Calculated properties

[PBEsol] MnWPAs in P3m1 (remark: not the ground state): volume = 14 Å³/atom